Computed values

| Compound | Symmetry | System | Theory | Remark | Result | experiment |
|---|---|---|---|---|---|---|
| ordered FeCo2In0.5Al0.5 | No. 166 | - | GGA-PBEsol | doubtful | mean density of states in a window of roughly ±0.2 eV centred on E_F 0.293 states/eV per atom; spin polarisation near the Fermi level 46.40 % | - |
| RuAl (ruthenium aluminide) | No. 187 | using the AgAl cell parameters | GGA-PBEsol | - | mean density of states in a window of roughly ±0.2 eV centred on E_F 1.044 states/eV per atom; average v_F 3.741 10⁵ m/s | - |
| zirconium niobium nitride ZrNbN2 | No. 123 | +2.4% (001) biaxial strain | GGA-PBE | - | mean density of states in a window of roughly ±0.2 eV centred on E_F 0.481 states/eV per atom; direction-averaged in-plane stress σ_ip (positive for tension) 12.96 GPa | - |
| TiBiO3 | Pm-3m | - | LDA | - | mean density of states in a window of roughly ±0.2 eV centred on E_F 0.487 states/eV per atom; shear modulus (VRH average) 54.54 GPa; Young's modulus E in the Hill approximation 150.5 GPa; C11 337.1 GPa; C12 144.0 GPa; C44 36.48 GPa | - |
| ytterbium zirconium tungsten oxide YbZrWO6 | No. 99 | using the YbTiWO6 cell parameters | LDA+U | doubtful | mean density of states in a window of roughly ±0.2 eV centred on E_F 0.056 states/eV per atom | - |
| ordered AlAs0.25Sb0.75 | No. 65 | - | GGA-PBEsol | - | mean density of states in a window of roughly ±0.2 eV centred on E_F 0.454 states/eV per atom | - |
| Ag-Ni-Sn compound Ag2Ni3Sn2 | No. 12 | +1.5% uniaxial deformation along [010] | GGA-PBE | - | mean density of states in a window of roughly ±0.2 eV centred on E_F 0.646 states/eV per atom; strain energy 0.891 meV atom⁻¹; axial stress under uniaxial loading (tensile positive) 1.046 GPa | - |
| Mn-Ga-Bi compound Mn6GaBi | No. 187 | - | LDA | - | mean density of states in a window of roughly ±0.2 eV centred on E_F 1.250 states/eV per atom; spin polarisation near the Fermi level 60.27 %; largest single-site spin moment (m_max) 1.384 μ_B | - |
| TiSi (titanium monosilicide) | No. 65 | - | optB88-vdW | - | mean density of states in a window of roughly ±0.2 eV centred on E_F 0.592 states/eV per atom; average v_F 4.177 10⁵ m/s | - |
| 1T'-tantalum ditelluride | No. 12 | -0.5% (001) biaxial strain | LDA | - | mean density of states in a window of roughly ±0.2 eV centred on E_F 0.383 states/eV per atom | - |
| tungsten chromium nitride WCr3N4 | No. 187 | -0.8% (11-20) biaxial strain | GGA-PBEsol | doubtful | mean density of states in a window of roughly ±0.2 eV centred on E_F 0.661 states/eV per atom | - |
| TiMoCN | P3m1 | - | r²SCAN | - | mean density of states in a window of roughly ±0.2 eV centred on E_F 0.342 states/eV per atom | - |
| lonsdaleite-type tin | - | - | LDA | doubtful | mean density of states in a window of roughly ±0.2 eV centred on E_F 0.052 states/eV per atom | - |
| Gd-Cu compound GdCu | No. 221 | 4 GPa | LDA | doubtful | mean density of states in a window of roughly ±0.2 eV centred on E_F 0.853 states/eV per atom; average v_F 4.390 10⁵ m/s | - |
| MoPAs | Cmc21 | +3.6% uniaxial strain along [100] | LDA | - | mean density of states in a window of roughly ±0.2 eV centred on E_F 0.221 states/eV per atom | - |
| calcium hafnium cadmium antimonide CaHfCd4Sb4 | No. 10 | - | GGA-PBEsol | doubtful | mean density of states in a window of roughly ±0.2 eV centred on E_F 0.325 states/eV per atom | - |
| SrCd2Si2 | P-3m1 | - | GGA-PBEsol | - | mean density of states in a window of roughly ±0.2 eV centred on E_F 0.609 states/eV per atom; Drude ħω_p (rms average over x, y and z) 4.437 eV; direction-averaged ρλ 14.51 10⁻¹⁶ Ω m²; ρλ perpendicular to the c-axis 13.85 10⁻¹⁶ Ω m² | - |
| VGeGa | No. 43 | - | GGA-PBEsol | - | mean density of states in a window of roughly ±0.2 eV centred on E_F 0.419 states/eV per atom | - |
| copper tin oxide CuSnO2 | - | two-dimensional (2D) nanosheet, uniaxial strain of +2% parallel to the shortest primitive vector, no Poisson relaxation | PBE+D3(BJ) | doubtful | mean density of states in a window of roughly ±0.2 eV centred on E_F 0.251 states/eV per atom | - |
| titanium niobium oxide TiNbO4 | No. 65 | +3% axial strain along [001] at fixed cross-section | GGA-PBE | - | mean density of states in a window of roughly ±0.2 eV centred on E_F 0.675 states/eV per atom; strain energy 10.80 meV atom⁻¹; axial stress under uniaxial loading (tensile positive) 10.34 GPa | - |
| δ′-LiAl3 | No. 221 | - | LDA | - | mean density of states in a window of roughly ±0.2 eV centred on E_F 0.308 states/eV per atom; average v_F 12.07 10⁵ m/s | - |
| Zr2CN | No. 166 | - | GGA-PBE | - | mean density of states in a window of roughly ±0.2 eV centred on E_F 0.259 states/eV per atom; average v_F 8.002 10⁵ m/s | - |
| beta′-AgZn | No. 221 | - | MS2 | - | mean density of states in a window of roughly ±0.2 eV centred on E_F 0.234 states/eV per atom; average v_F 15.14 10⁵ m/s | - |
| gold selenide AuSe2 | No. 58 | using the CuSe2 cell parameters | r²SCAN | - | mean density of states in a window of roughly ±0.2 eV centred on E_F 0.385 states/eV per atom | - |
| Mn-Co-Pt-Ni compound MnCoPt3Ni3 | No. 115 | - | r²SCAN | - | mean density of states in a window of roughly ±0.2 eV centred on E_F 1.181 states/eV per atom; spin polarisation near the Fermi level 14.15 %; largest single-site spin moment (m_max) 3.609 μ_B | - |
| LaFeO3 (lanthanum orthoferrite) | No. 167 | 12 GPa | GGA-PBE | - | mean density of states in a window of roughly ±0.2 eV centred on E_F 0.517 states/eV per atom; spin polarisation near the Fermi level -66.33 %; largest single-site spin moment (m_max) 2.313 μ_B | LaFeO3 (Pnma) at ambient pressure: ordered moment = 4.6 μB (for Fe) |
| α-tungsten disilicide | - | -1.5% (100) biaxial strain | rSCAN | - | mean density of states in a window of roughly ±0.2 eV centred on E_F 0.073 states/eV per atom; strain energy 10.86 meV atom⁻¹; direction-averaged in-plane stress σ_ip (positive for tension) -8.820 GPa | - |
| WMoN2 | P63/mmc | +3% biaxial strain in the (0001) plane, other dimensions held | vdW-DF-cx | - | mean density of states in a window of roughly ±0.2 eV centred on E_F 0.396 states/eV per atom | - |
| beta-strontium disilicide | No. 141 | - | LDA | - | mean density of states in a window of roughly ±0.2 eV centred on E_F 0.277 states/eV per atom | - |
| PbSi4CGe4 | R3m | at 4 GPa | GGA-PBE | - | mean density of states in a window of roughly ±0.2 eV centred on E_F 0.232 states/eV per atom | - |
| gold bismuth chloride Au2BiCl | No. 160 | - | GGA-PBE | - | mean density of states in a window of roughly ±0.2 eV centred on E_F 0.327 states/eV per atom; average v_F 5.258 10⁵ m/s | - |
| manganese aluminum arsenide Mn2AlAs | No. 4 | - | LAK | - | mean density of states in a window of roughly ±0.2 eV centred on E_F 0.512 states/eV per atom; spin polarisation near the Fermi level -14.34 %; largest single-site spin moment (m_max) 2.925 μ_B | - |